DFT results

A surface Zr atom (bonded to 5 O and 2 F; 1.4 Å below the surface's top heavy atom; one of 4 alike) of fluorinated (001)-oriented m-ZrO<sub>2</sub> slab with 7.5 bridge-bonded F atoms per nm² was studied in r2SCAN on r2SCAN+rVV10 geometries, where its Bader charge of Zr (ground state) equals 2.69 e and its Bader charge of Zr (with the core hole, counting its charge) equals 2.77 e.
Within rev-vdW-DF2//r2SCAN+rVV10, the reaction [C2H5O]* + HfCl4 → Cl* + [C2H5O]HfCl3 at a full inhibitor layer of ethanol (bound by EtOH → C2H5O* + ½ H2; 5.9 per nm²) on bare molybdenum(110) (1.54 nm² periodic slab model) (remark: not checked against measurements; the separated products may be too high) is found to have a reaction energy (from the separated reactants to the separated products) of -0.68 eV.
An O atom (bonded to 1 Ga and 2 Zn at 1.80 to 1.93 Å) (the 3rd highest in coupling of 3 such) in Ga-Zn-O in the amorphous phase (Ga:Zn at. ratio 2:1) (quenched, defect-free, sample ID 2) was studied in HSE06 on r2SCAN geometries (remark: such values missed their lab check; a learned potential made the glass), where its quadrupole coupling C_Q of ¹⁷O equals 5.30 MHz.
Within HSE, the Hf-Be compound HfBe<sub>2</sub> in No. 191 (remark: not checked against measurements; the lattice has imaginary phonons at 295 K in one or more functionals) is found to have a product ρλ of resistivity and mean free path (constant mean free path, along a) of 10.3 ×10⁻¹⁶ Ω m², a product ρλ of resistivity and mean free path (constant mean free path, along c) of 7.41 ×10⁻¹⁶ Ω m² and a product ρλ of resistivity and mean free path (constant mean free path, averaged over directions) of 9.09 ×10⁻¹⁶ Ω m².
Within LAK on r2SCAN geometries, an O atom (bonded to 1 In, 2 Ga and 1 Zn at 1.88 to 2.11 Å) in a-In–Ga–Zn–O with cation ratio In:Ga:Zn = 1:1:2 (quenched, defect-free, sample ID 4) (remark: such values missed their lab check; a learned potential made the glass) is found to have a quadrupole coupling C_Q of ¹⁷O of 3.03 MHz.
Within ωB97M-V//ωB97X-D3(BJ), the gas-phase DEA channel GeH(CH=CH2) + e⁻ → GeH⁻ + C<sub>2</sub>H<sub>3</sub> (remark: not checked against measurements) is found to have a thermochemical threshold energy at 0 K of 2.08 eV.
The c-type threading dislocation in indium nitride in No. 186 (Burgers vector [0001], line along [0001], core structure: double 6 ring, with its middle columns unbonded, dipole array with cores 21 Å apart) was studied in HSE06 on r2SCAN geometries (remark: this method missed its lab check; the cell has little or no gap, so it may not be converged; bands overlap or are partly filled), where its highest filled level above the bulk valence band (with a bulk gap of 0.68 eV) equals 0.82 eV and its lowest empty level above the bulk valence band (with a bulk gap of 0.68 eV) equals 1.00 eV.
Within CCSD(T)//ωB97X-D3(BJ), dissociative electron attachment to gas-phase Re(OH) giving OH⁻ and Re (remark: not checked against measurements; includes a large, rough spin-orbit shift) is found to have a thermochemical threshold energy at 0 K of 1.64 eV.
Within DD-PBE0 on HSE06 geometries, Pd on Si's site in diamond cubic Si in Fd-3m (charge -1, spin 1/2, about C1 symmetry, nucleus: Si with 4 Si at 2.35 to 2.36 Å, 6.0 Å from the atom with the most spin) (remark: not the lowest state that a search found; the ground state is unsure; the isotropic part lacks core polarization) is found to have an isotropic ²⁹Si hyperfine coupling a of -31.1 MHz and an axial ²⁹Si hyperfine coupling b (A∥ = a + 2b) of -3.92 MHz.
gaseous Ba(OH)2 (name: dihydroxobarium) was studied in ωB97M-V//ωB97X-D3(BJ) (remark: not checked against measurements), where its vertical ionization energy equals 9.26 eV, its adiabatic ionization energy equals 8.10 eV, its vertical electron affinity equals 0.14 eV, its adiabatic electron affinity equals 0.21 eV and its anion vertical detachment energy equals 0.24 eV.
a B1-SrO/B1-BaO (001) superlattice (P4/nmm phase, stress-free 2/2 cation-layer sequence, a ≤ b along the pseudocubic axes) was studied in PBEsol on r2SCAN+rVV10 geometries (remark: not checked against measurements), where its mean Born effective charge of O along a equals -2.63 e, its mean Born effective charge of O along b equals -2.63 e and its mean Born effective charge of O along c equals -2.56 e.
Within RPBE//rev-vdW-DF2, CF<sub>3</sub>C(O)CC(CF<sub>3</sub>)O* dissociation into CC(CF<sub>3</sub>)O* and CF<sub>3</sub>CO* on Ru(0001) is found to have an activation barrier from the adsorbed reactant of 0.64 eV.